DFT results

We ran BEEF-vdW on a substitutional Cd impurity at the Pd site (CdPd) in monoclinic Pd4Ag3Cu (C2/m) (1 out of 16) (remark: doubtful: it includes the strain energy of another functional's geometry) and found that its substitution energy E_sub is -0.58 eV.

When a substitutional Ga impurity at the Zn site (GaZn) (next to 3 S and 1 Te) in monoclinic Cd2Zn2S3Te (Pm) (1 out of 8) is calculated with DFT-PBEsol, the substitution energy E_sub is 1.04 eV.

We ran DFT-PBEsol on a substitutional S impurity at the Te site (STe) (next to 6 Sn) in rhombohedral PbSnSeTe (R-3m) (1 out of 8) and found that its substitution energy E_sub is -0.14 eV.

We ran hybrid DFT (HSE06) on a substitutional Al impurity at the Ge site (AlGe) (next to 1 S) in orthorhombic Ge2STe (Pmc21) (1 out of 16) (remark: doubtful: it includes the strain energy of another functional's geometry) and found that its substitution energy E_sub is -0.26 eV.

When Br substituting for Te in SbTeI (C2/m) (1 in 12) is calculated with r2SCAN+D4 (remark: doubtful: it includes the strain energy of another functional's geometry), the substitution energy E_sub is 0.04 eV.

We ran r2SCAN+SOC on Ba substituting for La in La2Pd4ZnAl3 (C222) (1 in 8) (remark: doubtful: it includes the strain energy of another functional's geometry) and found that its substitution energy E_sub is 1.06 eV.

We ran PET-OMat-S (machine-learned potential) on a substitutional Sb impurity at the Sn site (SbSn) (site 2 of 2) in trigonal Sr9Sn3O2 (P-3m1) (1 out of 6) and found that its substitution energy E_sub is -0.41 eV.

When a substitutional Cu impurity at the Zn site (CuZn) (site 3 of 3) in orthorhombic Hg3Zn3S4Se2 (Pmm2) (1 out of 6) is calculated with hybrid DFT (HSE06), the substitution energy E_sub is 2.04 eV.

When a substitutional Pd impurity at the Pt site (PdPt) in tetragonal RuPtAl2 (P4/mmm) (1 out of 8) is calculated with hybrid DFT (HSE06), the substitution energy E_sub is 0.39 eV.

We ran DFT (r2SCAN) on a substitutional O impurity at the Br site (OBr) in rock-salt AgBr (1 out of 16) (remark: doubtful) and found that its substitution energy E_sub is 1.90 eV.

We ran vdW-DF2 on a substitutional Pt impurity at the Mo site (PtMo) in A15 Mo3Sn (Pm-3n) (1 out of 24) and found that its substitution energy E_sub is 0.49 eV.

When a substitutional Zr impurity at the Hf site (ZrHf) (site 2 of 4) in tetragonal Hf9TiIn2 (P4/mmm) (1 out of 18) is calculated with hybrid DFT (HSE06), the substitution energy E_sub is -0.14 eV.

We ran DFT (LDA) on a substitutional Sb impurity at the Se site (SbSe) (site 1 of 3) in a sheet of Hf2SSe3 (1 out of 18) (remark: doubtful: it includes the strain energy of another functional's geometry) and found that its substitution energy E_sub is 2.59 eV.

When a substitutional Sn impurity at the In site (SnIn) (14-fold site) in rhombohedral SrCaLa2In4 (R-3m) (1 out of 16) is calculated with hybrid DFT (HSE06), the substitution energy E_sub is -0.37 eV.

When a substitutional Cr impurity at the vanadium site (Cr_V) (6-fold site) in trigonal Mo2V2STe7 (P3m1) (1 out of 6) is calculated with r2SCAN+rVV10 (remark: doubtful: it includes the strain energy of another functional's geometry), the substitution energy E_sub is 0.79 eV.

When a substitutional As impurity at the Al site (AsAl) (next to 9 Al and 3 Mo) in rhombohedral MoAl5 (R-3c) (1 out of 40) is calculated with DFT-PBEsol, the substitution energy E_sub is 0.91 eV.

We ran BEEF-vdW on Pb substituting for Li in LiMnBO3 (P-6) (1 in 6) (remark: not the ground state) and found that its substitution energy E_sub is 5.15 eV.

We ran vdW-DF-C09 on a substitutional Mo impurity at the vanadium site (Mo_V) in hexagonal Ca2VIr3 (P63/mmc) (1 out of 6) (remark: doubtful: it includes the strain energy of another functional's geometry) and found that its substitution energy E_sub is 0.48 eV.

We ran hybrid DFT (HSE06) on a substitutional Bi impurity at the Ti site (BiTi) in AlB2-type TiB2 (P6/mmm) (1 out of 8) and found that its substitution energy E_sub is 10.87 eV.

We ran hybrid DFT (HSE06) on a substitutional Ga impurity at the Si site (GaSi) (10-fold site) in rhombohedral Co2AuSi4 (R-3m) (1 out of 16) and found that its substitution energy E_sub is 0.83 eV.

When a substitutional La impurity at the Sr site (LaSr) in orthorhombic SrSnSeTe (Pmm2) (1 out of 8) is calculated with r2SCAN+rVV10 (remark: doubtful: it includes the strain energy of another functional's geometry), the substitution energy E_sub is 0.32 eV.

When a substitutional P impurity at the Se site (PSe) (5-fold site) in monoclinic CaY2Se4 (P2/m) (1 out of 16) is calculated with DFT-PBEsol (remark: doubtful), the substitution energy E_sub is 2.50 eV.

When a substitutional Nb impurity at the Ti site (NbTi) in L12 TiPt3 (Pm-3m) (1 out of 8) is calculated with MACE-MPA-0 (machine-learned potential), the substitution energy E_sub is 1.28 eV.

When Cd substituting for Ag in PtPd9Ag2 (P4/mmm) (1 in 4) is calculated with DFT-PBEsol, the substitution energy E_sub is -1.02 eV.

When Bi substituting for Pb (site 4 of 5) in Pb5SnSSe5 (P1) (1 in 15) is calculated with AM05 (remark: doubtful: it includes the strain energy of another functional's geometry), the substitution energy E_sub is 0.66 eV.

We ran SevenNet-l3i5 (machine-learned potential) on a substitutional Al impurity at the Ni site (AlNi) in L10 NiPt (1 out of 16) and found that its substitution energy E_sub is -2.39 eV.

When Sn substituting for Al in ScAl2Si (P4/mmm) (1 in 16) is calculated with DFT (LDA) (remark: doubtful: it includes the strain energy of another functional's geometry), the substitution energy E_sub is 0.60 eV.

When a substitutional Cd impurity at the Hg site (CdHg) in cubic HgZn3S4 (P-43m) (1 out of 4) is calculated with DFT (LDA) (remark: doubtful: it includes the strain energy of another functional's geometry), the substitution energy E_sub is -0.77 eV.

We ran r2SCAN+rVV10 on Pb substituting for Tl in a sheet of CaTlI3 (1 in 6) (remark: doubtful: it includes the strain energy of another functional's geometry) and found that its substitution energy E_sub is 1.41 eV.

We ran DFT (r2SCAN) on Hg substituting for Ga in ScPtGa (P31m) (1 in 9) and found that its substitution energy E_sub is 1.03 eV.

When a substitutional S impurity at the Se site (SSe) (site 1 of 2) in rhombohedral Pd3Se4 (R-3m) (1 out of 16) is calculated with MACE-MPA-0 (machine-learned potential) (remark: doubtful: it includes the strain energy of another functional's geometry), the substitution energy E_sub is 0.22 eV.

We ran r2SCAN+D3(BJ)-ATM on Mg substituting for Ag in NbAgIn2 (P4/mmm) (1 in 8) and found that its substitution energy E_sub is -0.01 eV.